Relaxed structures from a DFT study of interstitial O at the As core of the perfect 60° dislocation in GaAs (F-43m)

They can include metastable forms and reference structures, such as a clean host or a free molecule. Learned potentials proposed many of the starting structures, and made any amorphous part.

The defect in the dipole's cell (As288Ga288O), relaxed in r2SCAN:
577
Lattice="18.9511 -19.7375 -0.8986 22.6495 19.7375 0.508 0 0 16.0337" pbc="T T T"
As 24.824 -0.431 -0.229
As 23.023 -3.707 0.015
Ga 18.347 -2.883 0.002
Ga 25.326 -2.867 0.014
Ga 23.185 -6.17 0.143
As 16.11 -3.762 0.102
As 20.643 -16.859 0.213
Ga 23.019 -16.023 0.206
As 23.187 -13.557 0.235
Ga 25.55 -12.76 0.246
As 25.607 -10.269 0.226
Ga 20.93 -9.452 0.227
As 20.879 -6.992 0.17
As 27.958 -6.911 0.199
Ga 16.278 -6.2 0.234
As 30.339 -3.431 0.187
Ga 16.123 -16.036 0.274
As 16.276 -13.582 0.334
Ga 18.581 -12.743 0.273
As 18.627 -10.289 0.277
Ga 27.95 -9.428 0.256
Ga 30.301 -5.988 0.267
Ga 14.071 -9.48 0.398
As 14.018 -7.057 0.405
Ga 11.657 -3.025 0.415
As 11.153 -0.649 0.374
As 11.786 -10.285 0.522
Ga 32.878 -2.736 0.495
Ga 9.476 -6.369 0.634
As 7.163 -7.047 0.733
As 40.433 -0.436 0.67
As 33.502 -0.315 0.74
Ga 35.913 0.446 0.698
As 9.479 -3.983 0.757
As 36.46 2.869 0.843
Ga 5.17 -2.855 0.882
Ga 32.137 3.973 1.011
Ga 34.444 7.046 0.968
As 5.696 -0.434 1.073
Ga 8.108 0.347 1.06
Ga 1.207 0.442 1.057
As 8.816 2.75 1.138
As 29.901 3.115 1.146
As 32.131 6.362 1.065
Ga 11.362 3.453 1.227
As 11.312 6.008 1.233
Ga 27.561 7.078 1.243
Ga 29.815 10.282 1.17
Ga 13.65 6.927 1.311
As 13.657 9.449 1.266
As 27.522 9.498 1.262
Ga 16.003 10.273 1.344
Ga 25.332 13.59 1.345
As 14.525 -0.563 1.424
As 16.262 2.833 1.444
Ga 25.443 3.745 1.411
As 18.406 6.154 1.399
As 25.312 6.19 1.353
Ga 20.712 6.984 1.399
As 20.67 9.445 1.375
Ga 22.974 10.282 1.352
As 23.029 12.739 1.383
As 16.065 12.762 1.352
Ga 18.426 13.558 1.398
As 25.504 16.042 1.426
As 23.208 2.862 1.499
Ga 18.561 3.689 1.479
As 18.625 16.022 1.461
Ga 21.001 16.865 1.472
Ga 16.734 0.386 1.634
Ga 23.618 0.423 1.732
As 21.362 -0.439 1.751
As 28.275 -0.355 1.772
As 19.526 -3.716 2.031
Ga 21.8 -2.879 1.988
As 26.608 -3.653 2.062
Ga 14.952 -2.932 2.09
Ga 28.952 -2.767 2.12
Ga 30.269 0.908 2.068
Ga 19.537 -16.023 2.227
Ga 22.04 -12.733 2.242
As 22.096 -10.268 2.231
Ga 24.425 -9.45 2.223
As 17.426 -7.013 2.241
As 24.393 -6.974 2.162
Ga 19.704 -6.17 2.166
Ga 26.718 -6.133 2.183
As 17.201 -16.884 2.264
As 19.711 -13.566 2.268
As 29.113 -10.296 2.276
Ga 17.487 -9.459 2.285
As 31.478 -6.882 2.303
Ga 15.182 -12.729 2.353
As 15.202 -10.294 2.385
Ga 12.874 -6.26 2.425
As 12.754 -3.838 2.418
Ga 33.856 -6.12 2.452
As 34.017 -3.635 2.506
Ga 10.641 -9.515 2.55
As 10.615 -7.114 2.615
Ga 36.454 -2.861 2.572
As 36.972 -0.431 2.69
Ga 39.356 0.421 2.682
Ga 6.076 -6.206 2.761
Ga 8.463 -3.1 2.8
Ga 32.57 0.733 2.788
As 6.16 -3.772 2.863
Ga 35.462 3.791 2.867
As 33.171 3.089 2.984
As 35.54 6.214 2.95
As 8.981 -0.704 3.114
As 2.286 -0.414 3.056
Ga 4.67 0.437 3.096
As 5.196 2.869 3.106
Ga 7.633 3.629 3.132
Ga 30.996 7.12 3.093
Ga 28.759 3.908 3.168
As 7.755 6.122 3.154
As 28.717 6.315 3.23
Ga 10.128 6.922 3.204
As 30.966 9.522 3.153
Ga 12.488 10.325 3.25
Ga 13.421 0.359 3.316
As 12.677 2.751 3.283
As 14.882 6.141 3.342
As 24.112 9.458 3.349
Ga 26.394 10.308 3.282
As 26.427 12.744 3.333
As 26.596 2.917 3.421
Ga 15.004 3.663 3.399
As 21.88 6.161 3.41
Ga 17.212 6.973 3.39
Ga 24.159 7.008 3.361
As 17.182 9.449 3.358
Ga 19.511 10.267 3.379
As 19.574 12.732 3.399
Ga 21.904 13.566 3.398
Ga 24.439 16.892 3.449
As 19.762 2.858 3.514
Ga 22.037 3.704 3.489
As 22.103 16.024 3.466
As 17.884 -0.442 3.729
Ga 20.15 0.41 3.715
Ga 27.043 0.501 3.723
As 24.824 -0.431 3.778
As 11.312 -0.712 3.911
As 23.02 -3.707 4.022
Ga 18.346 -2.875 4.012
Ga 25.324 -2.867 4.022
As 16.109 -3.746 4.118
As 20.645 -16.86 4.223
Ga 23.022 -16.021 4.218
As 23.189 -13.555 4.245
As 25.608 -10.269 4.237
Ga 20.931 -9.453 4.233
As 20.879 -6.993 4.176
As 27.96 -6.914 4.212
Ga 16.275 -6.191 4.246
Ga 23.184 -6.17 4.15
As 30.34 -3.431 4.196
Ga 16.124 -16.036 4.281
As 16.277 -13.582 4.341
Ga 25.552 -12.759 4.256
Ga 18.581 -12.742 4.279
As 18.627 -10.287 4.282
Ga 27.953 -9.432 4.272
Ga 30.302 -5.988 4.278
Ga 14.072 -9.477 4.403
As 14.017 -7.053 4.411
As 11.787 -10.285 4.529
Ga 11.644 -3.102 4.488
Ga 32.879 -2.736 4.503
Ga 9.473 -6.365 4.649
As 7.16 -7.046 4.744
As 40.431 -0.436 4.677
As 33.503 -0.315 4.748
Ga 35.915 0.446 4.705
As 9.442 -3.975 4.788
Ga 5.19 -2.838 4.898
As 36.461 2.869 4.85
Ga 32.138 3.974 5.02
Ga 34.445 7.046 4.976
As 5.787 -0.43 5.081
Ga 1.204 0.441 5.061
As 8.809 2.794 5.147
As 32.131 6.362 5.073
Ga 8.262 0.368 5.194
As 29.902 3.115 5.154
Ga 11.318 3.525 5.226
As 11.298 6.056 5.217
Ga 29.814 10.283 5.179
O 11.146 0.389 5.284
Ga 13.647 6.931 5.324
Ga 27.56 7.077 5.252
As 13.658 9.452 5.276
As 27.522 9.498 5.271
Ga 25.442 3.744 5.42
As 18.401 6.153 5.411
As 25.312 6.189 5.362
Ga 20.708 6.982 5.41
As 20.669 9.444 5.384
Ga 16.003 10.274 5.354
Ga 22.973 10.283 5.362
As 23.032 12.74 5.392
As 16.066 12.762 5.361
Ga 18.426 13.558 5.407
Ga 25.337 13.594 5.355
As 25.519 16.047 5.435
As 14.401 -0.521 5.517
As 16.245 2.844 5.454
As 23.207 2.861 5.509
Ga 18.553 3.687 5.494
As 18.624 16.022 5.47
Ga 21 16.864 5.479
Ga 16.646 0.4 5.687
Ga 23.616 0.422 5.738
As 21.361 -0.442 5.756
As 28.275 -0.355 5.78
As 19.524 -3.718 6.037
Ga 21.797 -2.881 5.995
As 26.607 -3.653 6.07
Ga 14.94 -2.912 6.101
Ga 28.951 -2.768 6.128
Ga 30.269 0.907 6.075
Ga 19.536 -16.022 6.234
As 22.095 -10.267 6.24
Ga 24.424 -9.45 6.232
As 17.426 -7.017 6.246
As 24.391 -6.974 6.17
Ga 19.703 -6.172 6.171
Ga 26.718 -6.133 6.192
As 17.2 -16.883 6.272
As 19.711 -13.565 6.275
Ga 22.04 -12.732 6.251
As 29.117 -10.308 6.296
Ga 17.487 -9.461 6.29
As 31.478 -6.883 6.313
Ga 15.182 -12.728 6.359
As 15.202 -10.294 6.391
Ga 12.881 -6.276 6.442
Ga 33.855 -6.12 6.461
As 12.773 -3.856 6.459
As 34.017 -3.635 6.514
Ga 10.641 -9.518 6.556
As 10.617 -7.117 6.621
Ga 36.454 -2.861 6.58
As 36.972 -0.431 6.698
Ga 12.454 0.372 6.686
Ga 39.356 0.421 6.689
Ga 6.069 -6.214 6.775
Ga 32.571 0.733 6.796
As 6.144 -3.784 6.884
Ga 8.441 -3.111 6.859
Ga 35.463 3.791 6.875
As 33.171 3.089 6.992
As 35.54 6.213 6.957
As 2.289 -0.416 7.053
Ga 4.676 0.433 7.071
As 5.202 2.867 7.116
Ga 7.637 3.644 7.15
Ga 30.996 7.119 7.101
As 9.032 -0.765 7.209
As 12.581 2.786 7.23
Ga 28.759 3.907 7.176
As 7.756 6.129 7.17
As 28.717 6.315 7.238
Ga 10.136 6.902 7.229
As 30.966 9.521 7.161
Ga 12.487 10.323 7.261
Ga 26.39 10.304 7.292
As 26.422 12.738 7.344
As 26.596 2.916 7.429
Ga 14.96 3.6 7.416
As 14.86 6.1 7.352
As 21.877 6.157 7.418
Ga 17.19 6.953 7.401
Ga 24.156 7.005 7.37
As 17.173 9.435 7.366
As 24.109 9.454 7.358
Ga 19.503 10.258 7.388
As 19.571 12.726 7.408
Ga 21.901 13.563 7.406
As 19.757 2.852 7.522
Ga 22.031 3.7 7.497
As 22.102 16.022 7.472
Ga 24.439 16.891 7.452
As 17.879 -0.449 7.731
Ga 20.14 0.403 7.713
Ga 27.042 0.5 7.73
As 24.822 -0.432 7.784
As 23.018 -3.707 8.03
Ga 18.327 -2.884 8.013
Ga 25.322 -2.868 8.03
As 16.095 -3.754 8.135
As 20.645 -16.86 8.23
Ga 23.022 -16.024 8.225
As 25.606 -10.268 8.248
Ga 20.929 -9.451 8.242
As 20.876 -6.991 8.184
As 27.959 -6.915 8.22
Ga 16.274 -6.188 8.247
Ga 23.182 -6.17 8.158
As 30.339 -3.432 8.204
Ga 16.123 -16.035 8.289
As 16.276 -13.581 8.349
As 23.189 -13.557 8.254
Ga 25.55 -12.757 8.27
Ga 18.581 -12.741 8.287
As 18.626 -10.287 8.289
Ga 27.953 -9.433 8.282
Ga 30.301 -5.989 8.286
Ga 14.072 -9.483 8.413
As 14.02 -7.063 8.427
As 11.193 -0.628 8.434
As 11.786 -10.287 8.537
Ga 11.683 -3.002 8.481
Ga 32.878 -2.736 8.511
Ga 9.484 -6.369 8.66
As 40.434 -0.437 8.682
Ga 35.914 0.446 8.713
As 7.168 -7.045 8.752
As 9.504 -3.987 8.794
As 33.503 -0.315 8.756
Ga 5.163 -2.854 8.913
As 36.461 2.869 8.859
Ga 32.138 3.973 9.027
Ga 34.444 7.045 8.983
As 5.691 -0.434 9.106
Ga 8.103 0.34 9.139
Ga 1.209 0.441 9.063
As 32.131 6.361 9.081
As 8.798 2.748 9.156
As 29.902 3.113 9.162
Ga 29.816 10.284 9.189
Ga 11.328 3.445 9.26
As 11.304 6.002 9.252
Ga 13.643 6.917 9.333
Ga 27.56 7.077 9.26
As 13.654 9.442 9.284
As 27.523 9.498 9.279
Ga 25.441 3.743 9.427
As 18.392 6.135 9.417
As 25.312 6.189 9.37
Ga 20.698 6.972 9.416
As 20.663 9.436 9.392
Ga 15.999 10.268 9.361
Ga 22.968 10.277 9.37
As 23.025 12.735 9.401
As 16.064 12.758 9.369
Ga 18.424 13.556 9.414
Ga 25.328 13.588 9.365
As 25.499 16.04 9.447
As 14.416 -0.648 9.454
As 16.224 2.789 9.462
As 23.207 2.86 9.516
Ga 18.523 3.663 9.495
As 18.624 16.02 9.477
Ga 21 16.864 9.485
Ga 16.601 0.314 9.694
Ga 23.613 0.421 9.742
As 21.358 -0.442 9.758
As 28.276 -0.356 9.785
As 19.519 -3.717 10.042
Ga 21.793 -2.882 10.002
As 26.606 -3.654 10.078
Ga 28.95 -2.769 10.136
Ga 30.27 0.906 10.082
Ga 19.536 -16.023 10.242
As 22.094 -10.267 10.248
Ga 24.423 -9.449 10.242
As 24.39 -6.974 10.178
Ga 19.7 -6.17 10.18
Ga 26.717 -6.133 10.2
Ga 14.972 -2.901 10.164
As 17.2 -16.883 10.28
As 19.71 -13.565 10.283
Ga 22.038 -12.732 10.259
As 29.116 -10.315 10.304
Ga 17.486 -9.461 10.298
As 17.424 -7.017 10.251
As 31.477 -6.886 10.321
Ga 15.182 -12.731 10.369
As 15.202 -10.298 10.401
Ga 12.874 -6.269 10.448
Ga 33.854 -6.122 10.469
As 12.786 -3.864 10.451
As 34.016 -3.636 10.522
Ga 10.64 -9.527 10.567
As 10.619 -7.131 10.634
Ga 36.454 -2.862 10.587
As 36.973 -0.431 10.705
Ga 39.356 0.421 10.695
Ga 6.076 -6.206 10.78
Ga 8.469 -3.094 10.828
Ga 32.571 0.733 10.804
As 6.165 -3.775 10.883
Ga 35.462 3.791 10.883
As 33.171 3.088 11
As 35.539 6.213 10.966
As 9.068 -0.73 11.135
As 2.263 -0.415 11.072
Ga 4.636 0.442 11.107
As 5.196 2.867 11.129
Ga 30.994 7.116 11.109
Ga 7.642 3.625 11.159
Ga 28.759 3.906 11.184
As 7.756 6.117 11.178
As 28.716 6.312 11.246
Ga 10.136 6.893 11.237
As 30.964 9.516 11.17
As 12.659 2.662 11.277
Ga 12.487 10.318 11.268
Ga 26.392 10.306 11.299
Ga 13.185 0.161 11.352
As 26.596 2.915 11.437
Ga 14.966 3.62 11.411
As 14.871 6.112 11.358
As 21.877 6.157 11.425
Ga 17.198 6.957 11.406
Ga 24.156 7.006 11.377
As 17.176 9.438 11.374
As 24.111 9.455 11.366
Ga 19.504 10.26 11.396
As 19.57 12.726 11.416
As 26.427 12.742 11.35
Ga 21.899 13.562 11.415
As 19.756 2.851 11.524
Ga 22.029 3.7 11.502
As 22.095 16.021 11.482
Ga 24.428 16.889 11.466
As 17.904 -0.458 11.731
Ga 20.156 0.405 11.724
Ga 27.045 0.499 11.736
As 24.826 -0.432 11.788
As 23.018 -3.708 12.036
Ga 18.348 -2.884 12.035
Ga 25.322 -2.867 12.037
As 16.127 -3.783 12.149
As 20.641 -16.859 12.24
Ga 23.019 -16.02 12.235
Ga 20.928 -9.452 12.25
As 20.877 -6.993 12.191
As 27.959 -6.917 12.228
Ga 23.182 -6.17 12.167
As 30.339 -3.432 12.212
Ga 16.123 -16.036 12.298
As 23.187 -13.554 12.263
Ga 25.551 -12.761 12.275
Ga 18.58 -12.742 12.295
As 18.625 -10.287 12.297
As 25.606 -10.271 12.255
Ga 27.953 -9.437 12.289
Ga 16.281 -6.212 12.267
Ga 30.301 -5.989 12.293
As 16.276 -13.582 12.359
Ga 14.072 -9.486 12.422
As 14.02 -7.067 12.43
As 11.176 -0.635 12.413
As 11.787 -10.291 12.548
Ga 11.656 -3.019 12.455
Ga 32.879 -2.737 12.519
Ga 9.477 -6.369 12.661
As 40.422 -0.436 12.694
Ga 35.916 0.446 12.722
As 7.164 -7.049 12.759
As 9.48 -3.986 12.789
As 33.504 -0.315 12.764
Ga 5.172 -2.855 12.909
As 36.46 2.869 12.867
Ga 32.137 3.972 13.036
Ga 34.444 7.042 12.994
As 5.713 -0.438 13.104
Ga 8.141 0.334 13.102
Ga 1.19 0.444 13.079
As 32.13 6.36 13.09
As 8.82 2.746 13.161
As 29.901 3.113 13.171
Ga 11.363 3.438 13.243
Ga 29.814 10.281 13.195
As 11.314 5.996 13.255
Ga 13.648 6.918 13.338
Ga 27.56 7.077 13.268
As 13.656 9.442 13.293
As 27.522 9.497 13.286
Ga 25.442 3.744 13.434
As 18.401 6.147 13.425
As 25.312 6.189 13.377
Ga 20.706 6.979 13.424
As 20.667 9.442 13.4
Ga 16 10.269 13.369
Ga 22.972 10.28 13.377
As 23.028 12.737 13.408
As 16.063 12.759 13.377
Ga 18.424 13.556 13.423
Ga 25.332 13.589 13.371
As 14.449 -0.565 13.539
As 16.246 2.824 13.463
As 23.208 2.86 13.521
Ga 18.548 3.679 13.503
As 18.621 16.021 13.486
As 25.505 16.041 13.451
Ga 20.995 16.864 13.496
Ga 16.675 0.374 13.679
As 21.38 -0.444 13.763
As 28.273 -0.355 13.796
Ga 23.629 0.422 13.75
Ga 21.804 -2.883 14.015
As 19.533 -3.722 14.058
As 26.605 -3.652 14.085
Ga 14.948 -2.934 14.113
Ga 28.95 -2.767 14.144
Ga 30.268 0.906 14.092
Ga 24.422 -9.449 14.248
As 24.39 -6.973 14.186
Ga 19.706 -6.175 14.19
Ga 26.716 -6.131 14.206
As 17.198 -16.883 14.29
Ga 19.533 -16.022 14.252
As 19.708 -13.564 14.293
Ga 22.037 -12.731 14.268
As 22.093 -10.266 14.256
As 29.118 -10.317 14.309
Ga 17.489 -9.468 14.312
As 17.432 -7.026 14.268
As 31.477 -6.885 14.328
Ga 15.182 -12.73 14.379
As 15.202 -10.297 14.412
Ga 12.878 -6.272 14.449
As 12.764 -3.861 14.436
Ga 33.855 -6.121 14.477
As 34.016 -3.636 14.531
Ga 10.64 -9.52 14.574
As 10.617 -7.122 14.637
Ga 36.453 -2.862 14.598
As 36.971 -0.431 14.716
Ga 39.354 0.421 14.71
Ga 6.075 -6.207 14.786
Ga 8.462 -3.094 14.829
Ga 32.571 0.732 14.812
As 6.16 -3.775 14.889
Ga 35.462 3.79 14.893
As 33.171 3.088 15.009
As 35.54 6.212 14.977
As 9.051 -0.727 15.135
As 2.268 -0.414 15.074
Ga 4.642 0.442 15.098
As 5.201 2.867 15.132
Ga 30.995 7.117 15.118
Ga 7.65 3.625 15.158
Ga 28.758 3.907 15.192
As 7.758 6.116 15.183
Ga 10.139 6.888 15.239
As 30.965 9.518 15.177
As 12.668 2.706 15.295
As 28.716 6.314 15.255
Ga 12.487 10.321 15.275
Ga 26.393 10.307 15.307
Ga 13.14 0.237 15.393
As 26.595 2.916 15.445
Ga 14.994 3.63 15.426
As 14.877 6.119 15.367
As 21.882 6.161 15.433
Ga 17.204 6.964 15.414
Ga 24.16 7.008 15.385
As 17.179 9.443 15.382
As 24.113 9.457 15.374
Ga 19.508 10.263 15.404
As 19.572 12.729 15.424
As 26.426 12.743 15.358
Ga 21.901 13.564 15.422
As 19.768 2.856 15.534
Ga 22.039 3.705 15.51
As 22.098 16.023 15.489
Ga 24.434 16.89 15.47
As 17.935 -0.45 15.718
Ga 20.185 0.411 15.723
Ga 27.043 0.5 15.749
